DFT results

1. largely disordered Al3Zr/a-HfO2, with 7 interfacial O atoms per nm²: r²SCAN (remark: a learned potential made the glass; this method failed its lab check) metal gate effective work function 3.413 eV
2. hexagonal CdS (10-10)/tetragonal BaTe3 (100) interface: r2SCAN+rVV10 with HSE06 band edges band offset VBM(CdS) − VBM(BaTe3) -0.80 eV, band offset CBM(CdS) − CBM(BaTe3) 0.00 eV
3. tetragonal MgF2 (100) with a cubic LaP (100) overlayer: r2SCAN+rVV10 W_sep 0.45 J m⁻², shortest nearest-neighbor distance across the interface 2.56 Å, interfacial dipole shift -0.33 eV
4. SrZr0.5Ge0.5O3/AgTa0.25Nb0.75O3 on AgTa0.25Nb0.75O3(001): a dielectric-dependent hybrid + SOC band offset VBM(SrZr0.5Ge0.5O3) − VBM(AgTa0.25Nb0.75O3) -1.051 eV, theoretical band gap Eg of SrZr0.5Ge0.5O3 6.718 eV, theoretical band gap Eg of AgTa0.25Nb0.75O3 2.465 eV